amorphous InGaZnO4, O atom (neighbours Ga at 1.92 Å (which has 4 O), Ga at 1.94 Å (4 O), Zn at 1.99 Å (5 O), In at 2.28 Å (6 O); 2.47 Å from the defect) at an O vacancy (charge +2; the missing O was bonded to 2 In and 1 Ga; nearest metals Ga at 2.4 Å, In at 2.5 Å, In at 2.5 Å, Ga at 3.0 Å and Zn at 3.1 Å) | HSE06 on r²SCAN geometries (remark: such values missed their lab check; a learned potential made the glass) | nuclear quadrupole coupling constant C_Q of ¹⁷O -2.86 MHz | asymmetry ηQ of the quadrupole coupling tensor 0.82
amorphous oxide with a metal composition of In:Ga:Zn = 1:1:4, O atom (bonded to 1 Ga and 3 Zn; 3.62 Å from the defect) at interstitial H (charge -1; as H on metal; nearest metals Ga at 1.5 Å, Ga at 2.3 Å, Zn at 2.5 Å, Zn at 3.0 Å and Ga at 3.1 Å) | HSE06 on r²SCAN geometries (remark: such values missed their lab check; a learned potential made the glass; usually not the lowest form at this charge) | nuclear quadrupole coupling constant C_Q of ¹⁷O -2.99 MHz
amorphous In-Ga-Zn oxide (In:Ga:Zn = 3:1:2), O atom (bonded to 2 In and 2 Zn at 2.01 to 2.19 Å), defect-free, quenched sample 6 | LAK on r²SCAN geometries (remark: such values missed their lab check; a learned potential made the glass) | nuclear quadrupole coupling constant C_Q of ¹⁷O 2.38 MHz
amorphous oxide with a metal composition of In:Ga:Zn = 2:1:1, O atom (bonded to 1 In, 1 Ga and 2 Zn; 2.74 Å from the defect) at interstitial H (charge -1; as H on metal; nearest metals Zn at 1.6 Å, Ga at 1.8 Å, In at 3.0 Å, In at 3.2 Å and Zn at 3.3 Å) | LAK on r²SCAN geometries (remark: such values missed their lab check; a learned potential made the glass; usually not the lowest form at this charge) | nuclear quadrupole coupling constant C_Q of ¹⁷O 2.46 MHz
amorphous oxide with a metal composition of In:Ga:Zn = 1:3:6, O atom (bonded to 1 In, 1 Ga and 1 Zn; 1.67 Å from the defect) at interstitial H (charge -1; as a hydroxyl; nearest metals Ga at 2.4 Å, Zn at 2.6 Å, In at 2.7 Å, In at 2.7 Å and Zn at 3.0 Å) | LAK on r²SCAN geometries (remark: such values missed their lab check; a learned potential made the glass; metals trap two of the electrons, and in HSE06 such forms are almost never as stable as charge +1) | nuclear quadrupole coupling constant C_Q of ¹⁷O -4.46 MHz
amorphous oxide with a metal composition of In:Ga:Zn = 4:2:3, O atom (bonded to 3 In and 1 Zn; to 2 In and 1 Zn without the defect; 2.94 Å from the defect) at an O vacancy holding one H (charge +1; as H on metal; the missing O was bonded to 3 In and 1 Zn; nearest metals In at 1.9 Å, Zn at 2.0 Å, In at 2.5 Å, In at 3.1 Å and Zn at 3.5 Å) | LAK on r²SCAN geometries (remark: such values missed their lab check; a learned potential made the glass) | nuclear quadrupole coupling constant C_Q of ¹⁷O -2.30 MHz
a-In2O3, O atom (bonded to 4 In at 2.06 to 2.22 Å), defect-free, quenched sample 2 | r²SCAN with semicore states (remark: such values missed their lab check; a learned potential made the glass) | nuclear quadrupole coupling constant C_Q of ¹⁷O -2.56 MHz
a-Ga2O3, O atom (bonded to 3 Ga; 3.87 Å from the defect) at interstitial H (charge +1; as a hydroxyl; nearest metals Ga at 2.5 Å, Ga at 2.6 Å, Ga at 2.6 Å, Ga at 3.2 Å and Ga at 3.3 Å) | HSE06 on r²SCAN geometries (remark: such values missed their lab check; a learned potential made the glass) | nuclear quadrupole coupling constant C_Q of ¹⁷O 4.44 MHz
amorphous In-Zn oxide (In:Zn = 1:3), O atom (bonded to 2 In and 2 Zn at 1.98 to 2.29 Å), defect-free, quenched sample 1 | HSE06 on r²SCAN geometries (remark: such values missed their lab check; a learned potential made the glass) | nuclear quadrupole coupling constant C_Q of ¹⁷O 3.33 MHz
amorphous oxide with a metal composition of In:Ga:Zn = 1:1:2, O atom (bonded to 2 In, 1 Ga and 1 Zn; 2.84 Å from the defect) at an O vacancy (charge +2; the missing O was bonded to 1 In, 1 Ga and 2 Zn; nearest metals Zn at 2.4 Å, In at 2.5 Å, Zn at 2.7 Å, Zn at 2.9 Å and Ga at 3.0 Å) | r²SCAN (remark: such values missed their lab check; a learned potential made the glass; includes a lasting rearrangement of the glass; the sign means little, as η is near 1) | nuclear quadrupole coupling constant C_Q of ¹⁷O -2.54 MHz | asymmetry ηQ of the quadrupole coupling tensor 0.92
amorphous oxide with a metal composition of In:Ga:Zn = 3:2:1, O atom (bonded to 2 In and 1 Ga; 3.82 Å from the defect) at an O vacancy (charge +2; the missing O was bonded to 2 In, 1 Ga and 1 Zn; nearest metals Zn at 2.5 Å, In at 2.8 Å, Ga at 2.8 Å, In at 3.3 Å and In at 3.5 Å) | r²SCAN (remark: such values missed their lab check; a learned potential made the glass; includes a lasting rearrangement of the glass) | nuclear quadrupole coupling constant C_Q of ¹⁷O 4.98 MHz | asymmetry ηQ of the quadrupole coupling tensor 0.17
amorphous oxide with a metal composition of In:Ga:Zn = 1:3:2, O atom (bonded to 2 Ga and 1 Zn at 1.81 to 1.97 Å), defect-free, quenched sample 7 | LAK on r²SCAN geometries (remark: such values missed their lab check; a learned potential made the glass) | nuclear quadrupole coupling constant C_Q of ¹⁷O 5.32 MHz
In-Ga-O in the amorphous phase (In:Ga at. ratio 1:2), O atom (of a hydroxyl; neighbours In at 2.16 Å (which has 6 O), In at 2.20 Å (5 O), Ga at 2.26 Å (6 O); H at 0.989 Å; 0.99 Å from the defect) at interstitial H (charge +1; as a hydroxyl; nearest metals Ga at 2.3 Å, In at 2.5 Å, In at 2.5 Å, Ga at 2.7 Å and Ga at 2.9 Å) | r²SCAN (remark: such values missed their lab check; a learned potential made the glass) | nuclear quadrupole coupling constant C_Q of ¹⁷O -5.16 MHz | asymmetry ηQ of the quadrupole coupling tensor 0.82
amorphous oxide with a metal composition of In:Ga:Zn = 3:1:1, O atom (bonded to 2 In, 1 Ga and 1 Zn; 3.55 Å from the defect) at an O vacancy (charge +2; the missing O was bonded to 2 In and 2 Zn; nearest metals Zn at 2.2 Å, Zn at 2.7 Å, In at 2.9 Å, Ga at 3.1 Å and Ga at 3.1 Å) | HSE06 on r²SCAN geometries (remark: such values missed their lab check; a learned potential made the glass) | nuclear quadrupole coupling constant C_Q of ¹⁷O -2.80 MHz